Simulation summary

formula  case  theory  remark  segregation energy from a substitutional site in bulk Rh (negative if bound) (most stable site) [eV]
tungsten at the Σ5 (210)[001] symmetric tilt grain boundary in fcc rhodium  one solute atom per 0.81 nm²  r2SCAN  this method missed its lab check  -0.07